Simulation summary

With PBEsol, we obtain for KAgHgS2 (space group C2/m) (-1.5% biaxial strain in the (010) plane) a calculated smallest direct gap of 0.342 eV.

Calculations on HgZnSeTe (space group Cc) with PBEsol yield a mean distance from the Hg site to its 4 nearest neighbours of 2.738 Å.

Calculations on TiF3 (space group Pm-3m) with MACE-MPA-0 (machine-learned potential) yield a shear modulus (Hill average) of 35.13 GPa, a Young's modulus (Hill average) of 93.80 GPa, an elastic constant C11 of 215.8 GPa, an elastic constant C12 of 34.15 GPa, an elastic constant C44 of 16.24 GPa and a Poisson's ratio (Hill average) of 0.335.

Calculations on Rh3NiCu2 (space group P4mm) with PBEsol yield a formation energy of 0.06 eV/atom.

With PBEsol, we obtain for LaSiO (space group R-3m) an electron effective mass of 0.32 m_e.

Calculations on PdNiSn6 (space group P-1) with PET-OMat-S (machine-learned potential) yield a bulk modulus of 62 GPa.

With r2SCAN, we obtain for Ti3Ni2Zn (space group P4/mmm) a lattice constant a of 3.024 Å, a lattice constant c of 9.179 Å, a density of 6.455 g/cm³, a mean distance to the nearest neighbour of 2.607 Å, a shortest distance from Ni to its first shell of neighbours of 2.583 Å and a longest distance from Ni to its first shell of neighbours of 3.115 Å.

Calculations on KYNb2O6 (space group I-42m) with r2SCAN yield a volume of 12.6 Å³/atom.

Calculations on CrHf2Pd (space group Fm-3m) with PBEsol yield a density of states within about 0.2 eV of the Fermi level of 0.750 states/eV per atom, a shear modulus (Hill average) of 59.89 GPa, a Young's modulus (Hill average) of 160.8 GPa, an elastic constant C11 of 262.8 GPa, an elastic constant C12 of 123.5 GPa and an elastic constant C44 of 54.14 GPa.

Calculations on ZrCoNiZn (space group F222) (+3% equibiaxial strain in (110), other strain components zero) with r2SCAN yield a density of states within about 0.2 eV of the Fermi level of 0.578 states/eV per atom, a mean Fermi velocity of 3.545 10⁵ m/s, an energy relative to the unstrained cell of 26.17 meV/atom and a mean in-plane stress, positive in tension of 9.830 GPa.

Calculations on V2Ni7 (space group C2/m) (on the lattice of Ta2Ni7) with r2SCAN yield a mean distance to the nearest neighbour of 2.374 Å and a mean distance from the V site to its 16 nearest neighbours of 2.775 Å.

When NiS2 (vaesite, pyrite type, Pa-3) is measured, the density is 4.45 g/cm³ (X-ray density from cell). With r²SCAN+D3(BJ), we obtain for NiS2 (space group P6_3mc) a lattice constant a of 3.323 Å, a lattice constant c of 10.11 Å, a density of 4.219 g/cm³, a mean distance to the nearest neighbour of 2.245 Å, a shortest distance from S to its first shell of neighbours of 2.244 Å and a longest distance from S to its first shell of neighbours of 2.247 Å.

With PBEsol, we obtain for PbCdSnTe3 (space group P3m1) (+3.6% equibiaxial strain in (0001), other strain components zero) an energy relative to the unstrained cell of 24.34 meV/atom and a mean in-plane stress, positive in tension of 3.291 GPa.

With r2SCAN, we obtain for Ba3Cu4Sb4 (space group C2/m) (at 4 GPa) a volume of 25.1 Å³/atom.

When NiPtF6 (LiSbF6 type, R-3) is measured, the density is 6.35 g/cm³ (powder). Calculations on NiPtF6 (space group P312) with r2SCAN yield a density of 6.625 g/cm³, a mean distance to the nearest neighbour of 1.964 Å, a lattice constant a of 4.813 Å, a lattice constant c of 4.595 Å and a mean distance from the Pt site to its 6 nearest neighbours of 1.961 Å.

With r2SCAN, we obtain for Mn2Fe3Pt5 (space group P4/mmm) (on the lattice of Mn2Fe3Ni5) (remark: doubtful: it relaxed to a cell whose proportions differ from the given one's by over 8%) a bulk modulus of 488 GPa.